Computed values

Compound, Space group, Theory, Result
Na2PmHoSe4, P2/m, r²SCAN+rVV10 shifted to the HSE06 gap, "n(589 nm, E ⊥ ab) 2.43; index of refraction for b-polarized light (589 nm) 2.62; refractive index for 589 nm light polarised parallel to the a-axis 2.62"
BaAgPuS3, "Cmcm, #63", r²SCAN+rVV10 shifted to the HSE06 gap, refractive index for 589 nm light polarised parallel to the a-axis 3.15; index of refraction for b-polarized light (589 nm) 2.56; nc(589 nm) 2.84
CaPa2Se6, C2/m, r²SCAN+rVV10 shifted to the HSE06 gap, "refractive index (589 nm, nearly ⊥ ab plane) 2.68; 589 nm refractive index along an indicatrix axis inclined at 5° to a 3.01; index of refraction for b-polarized light (589 nm) 3.03"
C7H10N2O6, "C2/c, #15", r²SCAN+rVV10 shifted to the HSE06 gap, refractive index at 589 nm at 29° to the c axis 1.60; index of refraction for b-polarized light (589 nm) 1.65; 589 nm refractive index along an indicatrix axis inclined at 54° to a 1.74